* N-decorated O vacancy near the interface of amorphous SiO₂ on amorphous InGaZnO₄ (interface model 2), 0.5 angstroms inside the InGaZnO₄ (amorphous) from interface 2: HSE06 (remark: one site in one model; this method missed its lab check) 14N isotropic hyperfine interaction at the main spin-bearing atom, charge state +2 43.5 MHz
* nitrogen on the oxygen site with added fluorine near the interface of a-Al₂O₃ on a-InGaZnO₄, 6.5 angstroms inside the InGaZnO₄ (amorphous) from interface 1: HSE06 (remark: one site in one model; this method missed its lab check) 14N isotropic hyperfine interaction at the main spin-bearing atom, charge state -1 28.6 MHz
* interstitial H near the interface of Si3N4 on the polar faces of GaN, 0.9 Å into the amorphous Si3N4 from interface 2, the N face, (000-1), of GaN against Si3N4, bonded to 1 N at charge +1, bonded to 1 Si at charge -1: HSE06 (remark: one site in one model; this method missed its lab check) 14N isotropic hyperfine interaction at the main spin-bearing atom, charge state 0 36.7 MHz
* missing O atom with N added, near the boundary of amorphous Al₂O₃ on amorphous InGa₃Zn₂O₈, 5.2 angstroms inside the Al₂O₃ (amorphous) from interface 1: HSE06 (remark: one site in one model; this method missed its lab check) 14N isotropic hyperfine interaction at the main spin-bearing atom, charge state +2 26.3 MHz
* vacant O site with 2 N occupying 2 adjacent O sites, near the amorphous Al₂O₃/amorphous InGaZn₄O₇ interface, 0.2 angstroms inside the Al₂O₃ (amorphous) from interface 1: HSE06 (remark: one site in one model; this method missed its lab check) 14N isotropic hyperfine interaction at the main spin-bearing atom, charge state +3 34.1 MHz
* missing O atom with N added, near the boundary of amorphous HfO₂ on amorphous In₂O₃, 1.3 angstroms inside the In₂O₃ (amorphous) from interface 1: HSE06 (remark: one site in one model; this method missed its lab check) 14N isotropic hyperfine interaction at the main spin-bearing atom, charge state 0 29.1 MHz
* dangling bond on an N atom bonded to three Ga, near the SiO₂–GaN(11̄00) interface, at a depth of 0.9 Å in the GaN from interface 2: HSE06 (remark: one site in one model; this method missed its lab check) 14N isotropic hyperfine interaction at the main spin-bearing atom, charge state 0 35.2 MHz
* dangling bond on an N atom bonded to three Ga, near the Al₂SiO₅–GaN(0001) interface, Al₂SiO₅/GaN interface 2, nitrogen-polar (0001̄) orientation of the GaN, 1.2 Å into the GaN: HSE06 (remark: one site in one model; this method missed its lab check) 14N isotropic hyperfine interaction at the main spin-bearing atom, charge state +1 17.4 MHz